DFT results

Compound & Space group & System & Method & Remark & Average electron effective mass [m₀] \\
\hline
BiCuSeTe & R-3m, no. 166 & - & DFT (LDA) & - & 0.06 \\
RaCa2As2 & P-3m1 & - & HISS+SOC & - & 0.53 \\
Ti2Zr2SeS7 & Cm, no. 8 & - & SOGGA11 & doubtful & 0.66 \\
Cd2MgSTe2 & P3m1, no. 156 & - & WC & - & 0.10 \\
CdZn2Be2SSe4 & Imm2, no. 44 & - & DFT-r2SCAN & - & 0.19 \\
HgCd2Mg2SeTe4 & C2, no. 5 & - & DFT-r2SCAN & - & 0.13 \\
SnPbTe2 & Amm2, no. 38 & sheet, 2L & DFT (LDA) & - & 0.10 \\
CrPS3Te & C2/m, no. 12 & sheet, 1L & DFT-r2SCAN & - & 0.41 \\
TlHClBr & Cm, no. 8 & - & DFT-PBEsol & - & 0.65 \\
Hf3TiS5Se3 & Cm & sheet, 2 layers & rVV10 & - & 0.51 \\
Tl3OAt & P63/mmc, no. 194 & - & DFT-r2SCAN & - & 0.24 \\
Na4Ag2SbBi & Amm2, no. 38 & - & DFT-PBEsol & doubtful & 0.22 \\
CdCl2 & R-3m & sheet, 1 layer & PBEsol+D3(BJ) & - & 1.34 \\
ZrMg2O4 & C2/m, no. 12 & - & r²SCAN+rVV10 & - & 0.77 \\
Bi2CaSrO6 & R3, no. 146 & - & DFT-PBEsol & - & 0.43 \\
Ge4Sn2SeTe5 & Cm, no. 8 & - & DFT-PBEsol & doubtful: the gap is so narrow that the bands may be inverted & 0.15 \\
InGaS2Se & Cm & - & DFT-PBEsol & doubtful: the gap is so narrow that the bands may be inverted & 0.14 \\
Sn2BaRb2Se4 & C2/m, no. 12 & - & TASK & - & 0.39 \\
HgAg2GeS4 & I-4, no. 82 & - & PBEsol+D3(BJ) & - & 0.07 \\
Sn2CaS5 & Pmmn, no. 59 & sheet, 1L & r²SCAN+rVV10 & - & 0.32 \\
HfSn3S5Se3 & Pm & - & r²SCAN+D3(BJ) & - & 0.48 \\
MgNaCsO2 & C2/c, no. 15 & - & DFT (LDA) & - & 0.32 \\
CaBaLi2P2 & P-3m1, no. 164 & - & DFT (LDA) & - & 0.46 \\
In2Zn2AgNaS6 & Pm, no. 6 & - & DFT-PBEsol & - & 0.15 \\